Calculated properties

gas-phase dissociative attachment (e + Zn(SH)₂ → SH⁻ + Zn(SH)) | CCSD(T)//ωB97X-D3(BJ) (remark: not checked against measurements) | thermochemical threshold E_th(0 K): 1.41 eV